{"formula": "Re", "sg": "P63/mmc", "case": "(11-20) surface, 16.5 Å slab, relaxed in the 1×1 cell, cut between atomic planes 1.38 Å apart, for the Re atom 1.15 Å below the outermost atom", "xc": "r²SCAN", "remark": "in r2SCAN the structure is unstable, or nearly so, even before it's strained", "vertical shift from the bulk lattice site (positive towards the vacuum) [angstrom]": 0.08, "in-plane shift Δr∥ from the bulk lattice site [angstrom]": 0.03, "Bader charge [e]": 0.00, "shortest Re-Re interatomic distance [angstrom]": 2.523}
{"formula": "tetragonal NbAs(001) surface", "sg": "I4_1md", "case": "NbAs-type structure, relaxed 1×1 slab of 17.6 Å, cut between atomic planes spaced 1.97 Å, one face ending in Nb and the other in As, Nb-terminated face, Nb atom 1.00 Å deeper than the outermost atom", "xc": "r²SCAN", "remark": "r2SCAN probably overstates the clean faces' magnetism; the clean faces are a reconstruction, which may need heat to form", "vertical shift from the bulk lattice site (positive towards the vacuum) [angstrom]": -1.18, "in-plane shift Δr∥ from the bulk lattice site [angstrom]": 1.73, "Bader charge [e]": 0.96, "nearest Nb–As separation [angstrom]": 2.642}
{"formula": "Mo2C", "sg": "Pbcn", "case": "(001) surface, ζ-Fe2N-type structure, axes a < c < b, 15.6 Å slab, relaxed in the 1×1 cell, a cut that shares one atomic plane's atoms between the two sides, with C outermost on both sides, for the Mo atom 1.51 Å below the outermost atom", "xc": "r²SCAN", "vertical shift from the bulk lattice site (positive towards the vacuum) [angstrom]": 0.03, "in-plane shift Δr∥ from the bulk lattice site [angstrom]": 0.11, "Bader charge [e]": 0.84, "nearest Mo–C separation [angstrom]": 2.059}
{"formula": "orthorhombic IrSi(010) surface", "sg": "Pnma", "case": "MnP-type structure, axes b < a < c, 16.3 Å slab, relaxed in the 1×1 cell, cut between atomic planes 1.63 Å apart, with Ir and Si outermost on both sides, for the Ir atom 0.10 Å below the outermost atom", "xc": "r²SCAN", "remark": "r2SCAN probably overstates the clean faces' magnetism", "vertical shift from the bulk lattice site (positive towards the vacuum) [angstrom]": -0.19, "in-plane shift Δr∥ from the bulk lattice site [angstrom]": 0.10, "Bader charge [e]": -1.31, "nearest Ir–Si separation [angstrom]": 2.31}
{"formula": "cubic PbS(111) surface", "sg": "Fm-3m", "case": "slab thickness 17.3 Å, surface cell 1×1, ions relaxed, plane spacing d = 1.73 Å at the cut, as-cut terminations Pb and S, S side, Pb atom at depth 1.28 Å (outermost atom at 0)", "xc": "r²SCAN", "remark": "may depend on the slab's thickness", "vertical shift from the bulk lattice site (positive towards the vacuum) [angstrom]": 0.62, "in-plane shift Δr∥ from the bulk lattice site [angstrom]": 0.00, "Bader charge [e]": 1.04, "nearest Pb–S separation [angstrom]": 2.754, "atomic moment μat [μ_B]": 0.05}
{"formula": "cubic Cu3Pd(100) surface", "sg": "Pm-3m", "case": "L12 structure, 18.4 Å slab, relaxed in the 1×1 cell, cut between atomic planes 1.84 Å apart, with Cu outermost on one side and Cu and Pd on the other, on the side cut with Cu and Pd outermost, for the Cu atom 0.14 Å below the outermost atom", "xc": "r²SCAN", "vertical shift from the bulk lattice site (positive towards the vacuum) [angstrom]": -0.11, "in-plane shift Δr∥ from the bulk lattice site [angstrom]": 0.00, "Bader charge [e]": 0.11, "shortest Cu-Cu interatomic distance [angstrom]": 2.503}
{"formula": "cubic TaN(110) surface", "sg": "Fm-3m", "case": "1×1 surface cell, 15.5 Å slab, relaxed, cut dividing one layer's atoms between the N-terminated and the Ta-terminated face, Ta-terminated face, Ta 0.13 Å below the outermost atom", "xc": "r²SCAN", "remark": "in r2SCAN the structure is unstable, or nearly so, even before it's strained; may depend on the slab's thickness; r2SCAN probably overstates the clean faces' magnetism; the clean faces are a reconstruction, which may need heat to form; the slab may have begun to change phase, so it may depend on the thickness; the slab has begun to turn into another phase", "vertical shift from the bulk lattice site (positive towards the vacuum) [angstrom]": -0.31, "in-plane shift Δr∥ from the bulk lattice site [angstrom]": 0.19, "Bader charge [e]": 0.76, "nearest Ta–N separation [angstrom]": 2.191}
{"formula": "cubic RuAl", "sg": "Pm-3m", "case": "kink in the [1-11]-oriented step on the (110) surface, unreconstructed vicinal (10 7 -2), kink separation 12.0 Å, terrace width 8.9 Å, kink Al excess of −0.5 atoms relative to crystal and terraces, Ru atom of coordination 9 (neighbours within 3.09 Å)", "xc": "PBEsol", "z − z_bulk (z along the outward normal of the vicinal surface) [angstrom]": -0.14, "average change from bulk in the lengths of bonds to neighboring atoms [%]": -1.8, "εd − EF (occupied states only) [eV]": -1.97}
{"formula": "NbAl3", "sg": "I4/mmm", "case": "(110) surface, D022 structure, 16.3 Å slab, relaxed in the 1×1 cell, cut between atomic planes 1.35 Å apart, with Al outermost on one side and Nb and Al on the other, on the side cut with Nb and Al outermost, for the Nb atom 0.17 Å below the outermost atom", "xc": "r²SCAN", "remark": "r2SCAN probably overstates the clean faces' magnetism", "vertical shift from the bulk lattice site (positive towards the vacuum) [angstrom]": -0.12, "in-plane shift Δr∥ from the bulk lattice site [angstrom]": 0.00, "Bader charge [e]": -0.86, "nearest Nb–Al separation [angstrom]": 2.605}
{"formula": "cubic SiC(100) surface", "sg": "F-43m", "case": "topmost Si atom on the Si-terminated side of a relaxed 19.6 Å thick (1×1) slab, other side C-terminated, cleaved between planes 1.09 Å apart", "xc": "r²SCAN", "remark": "may depend on the slab's thickness", "vertical shift from the bulk lattice site (positive towards the vacuum) [angstrom]": 0.01, "in-plane shift Δr∥ from the bulk lattice site [angstrom]": 0.00, "Bader charge [e]": 1.33, "nearest Si–C separation [angstrom]": 1.9}
{"formula": "orthorhombic TiSi2(010) surface", "sg": "Cmcm", "case": "C49 structure, axes a < c < b, 20.3 Å slab, relaxed in the 1×1 cell, cut between atomic planes 1.57 Å apart, with Si outermost on both sides, for the Si atom 2.45 Å below the outermost atom", "xc": "r²SCAN", "vertical shift from the bulk lattice site (positive towards the vacuum) [angstrom]": 0.00, "in-plane shift Δr∥ from the bulk lattice site [angstrom]": 0.00, "Bader charge [e]": -0.44, "shortest Si-Si interatomic distance [angstrom]": 2.507}
{"formula": "hexagonal Co", "sg": "P6_3/mmc", "case": "step edge parallel to [0001] between (10-10) terraces, 5-fold coordinated Co atom (cutoff 2.92 Å) on the unreconstructed (2-1-10) vicinal surface, monolayer-high steps, 3.7 Å wide terraces with closely spaced top two planes, edge termination second lowest in PBEsol energy, with 5-fold coordinated Co as its least coordinated atom", "xc": "PBEsol", "z − z_bulk (z along the outward normal of the vicinal surface) [angstrom]": -0.21, "average change from bulk in the lengths of bonds to neighboring atoms [%]": -4.4, "εd − EF (occupied states only) [eV]": -2.04, "atomic moment μat [μ_B]": 1.91}
{"formula": "IrAl3", "sg": "P63/mmc", "case": "(10-10) surface, Na3As-type structure, 18.5 Å slab, relaxed in the 1×1 cell, a cut that shares one atomic plane's atoms between the two sides, with Al outermost on both sides, for the outermost Al atom", "xc": "r²SCAN", "vertical shift from the bulk lattice site (positive towards the vacuum) [angstrom]": -0.06, "in-plane shift Δr∥ from the bulk lattice site [angstrom]": 0.00, "Bader charge [e]": 1.38, "nearest Al–Ir separation [angstrom]": 2.45}
{"formula": "orthorhombic PdSi(100) surface", "sg": "Pnma", "case": "MnP-type structure, axes b < a < c, 16.7 Å slab, relaxed in the 1×1 cell, a corrugated cut whose sides interlock by 0.03 Å, with Pd outermost on both sides, for the Si atom 0.07 Å below the outermost atom", "xc": "r²SCAN", "vertical shift from the bulk lattice site (positive towards the vacuum) [angstrom]": 0.84, "in-plane shift Δr∥ from the bulk lattice site [angstrom]": 1.10, "Bader charge [e]": 0.30, "nearest Si–Pd separation [angstrom]": 2.525}
{"formula": "Ni", "sg": "Fm-3m", "case": "kink in the A step (close-packed, with a square microfacet) on the (111) surface, unreconstructed, from the vicinal (659) surface with kinks 8.6 Å apart and terraces 8.1 Å wide, for the Ni atom with 6 neighbours within 2.94 Å", "xc": "PBEsol", "z − z_bulk (z along the outward normal of the vicinal surface) [angstrom]": -0.14, "average change from bulk in the lengths of bonds to neighboring atoms [%]": -2.8, "εd − EF (occupied states only) [eV]": -1.62, "atomic moment μat [μ_B]": 0.77}
{"formula": "orthorhombic TiSi(110) surface", "sg": "Pnma", "case": "FeB prototype with b < c < a, 15.9 Å slab terminated by titanium on both faces, relaxed in 1×1, cleavage between layers 0.47 Å apart, Si at 0.06 Å depth from the outermost atom", "xc": "r²SCAN", "vertical shift from the bulk lattice site (positive towards the vacuum) [angstrom]": 0.08, "in-plane shift Δr∥ from the bulk lattice site [angstrom]": 0.18, "Bader charge [e]": -1.13, "shortest Si-Si interatomic distance [angstrom]": 2.372}
{"formula": "NiSi2", "case": "open ledge with line direction [11-2] on the (111)-oriented surface, fluorite phase, 9-coordinate Si atom (bond cutoff 2.80 Å) on the unreconstructed (597) vicinal surface, stoichiometric steps one trilayer high, 13.3 Å wide terraces capped by a full Si–Ni–Si trilayer, edge termination favoured by PBEsol at midpoint chemical potentials, with minimum coordination 5 at Si", "xc": "PBEsol", "z − z_bulk (z along the outward normal of the vicinal surface) [angstrom]": 0.08, "average change from bulk in the lengths of bonds to neighboring atoms [%]": -0.1}
{"formula": "cubic Al", "sg": "Fm-3m", "case": "kink in the close-packed A ledge with a square microfacet on the (111) surface plane, kinked (9 7 13) surface without reconstruction, kink separation 7.1 Å, terraces of width 9.5 Å, 11-coordinate aluminum atom counting bonds up to 3.41 Å", "xc": "PBEsol", "z − z_bulk (z along the outward normal of the vicinal surface) [angstrom]": 0.05, "average change from bulk in the lengths of bonds to neighboring atoms [%]": 0.2}
{"formula": "cubic W", "sg": "Im-3m", "case": "kink in the [-111]-oriented step on the (211) surface, non-reconstructed (15 5 8) vicinal slab, 8.2 Å kink separation, 10.7 Å terrace width, mean for 8-coordinate tungsten atoms counting bonds up to 3.28 Å", "xc": "PBEsol", "z − z_bulk (z along the outward normal of the vicinal surface) [angstrom]": -0.17, "average change from bulk in the lengths of bonds to neighboring atoms [%]": -2.6, "εd − EF (occupied states only) [eV]": -2.25}
{"formula": "monoclinic HfO2(101) surface", "sg": "P2_1/c", "case": "baddeleyite structure, a < b < c, β = 100°, 16.8 Å slab, relaxed in the 1×1 cell, cleaved between atomic planes 1.10 Å apart, O-terminated on both sides, for the outermost O atom", "xc": "r²SCAN", "vertical shift from the bulk lattice site (positive towards the vacuum) [angstrom]": 0.14, "in-plane shift Δr∥ from the bulk lattice site [angstrom]": 0.23, "Bader charge [e]": -1.26, "nearest O–Hf separation [angstrom]": 1.949}
{"formula": "cubic CuZn(111) surface", "sg": "Pm-3m", "case": "Zn atom 1.30 Å below the topmost atom on the Zn-terminated side of a relaxed 16.9 Å thick (1×1) slab, other side Cu-terminated, cleaved between planes 0.84 Å apart", "xc": "r²SCAN", "remark": "may depend on the slab's thickness", "vertical shift from the bulk lattice site (positive towards the vacuum) [angstrom]": 0.19, "in-plane shift Δr∥ from the bulk lattice site [angstrom]": 0.00, "Bader charge [e]": 0.16, "nearest Zn–Cu separation [angstrom]": 2.459}
{"formula": "rhombohedral LiTaO3(01-12) surface", "sg": "R3c", "case": "LiNbO3 prototype, asymmetric slab 18.7 Å thick, relaxed (1×1) cell, interplanar gap at the cut 1.03 Å, Li and O terminations, O site 0.85 Å beneath the outermost atom of the O-terminated surface", "xc": "r²SCAN", "remark": "may depend on the slab's thickness", "vertical shift from the bulk lattice site (positive towards the vacuum) [angstrom]": 0.30, "in-plane shift Δr∥ from the bulk lattice site [angstrom]": 0.26, "Bader charge [e]": -1.27, "nearest O–Ta separation [angstrom]": 1.956}
{"formula": "Al2O3", "sg": "R-3c", "case": "(01-11) surface, corundum-type structure, 11.8 Å slab, relaxed in the 1×1 cell, a corrugated cut whose sides interlock by 0.44 Å, with O outermost on both sides, for the O atom 0.89 Å below the outermost atom", "xc": "r²SCAN", "remark": "may depend on the slab's thickness", "vertical shift from the bulk lattice site (positive towards the vacuum) [angstrom]": 0.17, "in-plane shift Δr∥ from the bulk lattice site [angstrom]": 0.20, "Bader charge [e]": -1.62, "nearest O–Al separation [angstrom]": 1.689}
{"formula": "cubic TiN", "sg": "Fm-3m", "case": "densely packed B-step with triangular microfacets on the Ti termination of the (111) surface, unreconstructed, one layer high, from the vicinal (221) surface with terraces 8.6 Å wide, lowest-energy edge termination in PBEsol at midway chemical potentials, whose least coordinated atom is Ti with 3 neighbours, with 0.67 more N atoms per period than the crystal and its terraces would have, for the N atom with 4 neighbours within 2.53 Å", "xc": "PBEsol", "z − z_bulk (z along the outward normal of the vicinal surface) [angstrom]": -0.07, "average change from bulk in the lengths of bonds to neighboring atoms [%]": -4.4}